First-principles data

| Formula | Space group | Functional | Remark | Result | experimental value |
|---|---|---|---|---|---|
| hR24-tungsten triboride | - | HISS+SOC | - | calculated electronic band gap 0.00 eV | - |
| cadmium sulfide | R3m, #160 | PBEsol+U | doubtful | orientationally averaged electronic relative permittivity ε$_r$,∞ 6.382; static refractive index n(0) averaged over directions 2.526 | CdS (P63mc): electronic permittivity 5.32, refractive index 2.32 |